orthorhombic Ta5C6 in No. 65 by PET-MAD-S 1.6 (machine-learned potential) => frequency of the lowest Γ-point optical mode (negative values denote imaginary frequencies) 33.05 cm^-1
monoclinic ordered Mn8Si0.5Ge0.5 in No. 12 by PBEsol => density of electronic states g(E) within roughly 0.4 eV on either side of the Fermi level 1.244 states/eV per atom
hexagonal Pd5Cu3 in No. 193 by r²SCAN+D3(BJ)-ATM => formation enthalpy 0.0 eV atom⁻¹
orthorhombic ScB3N4 in No. 44 by r²SCAN+D3(BJ) => crystallographic density Dx 2.631 g/cm3, mean NN distance 1.517 Å, unit-cell edge length a 2.649 Å, cell parameter along the b axis 12.49 Å, lattice parameter c 5.092 Å, average of the 3 shortest interatomic distances from the Sc site 1.843 Å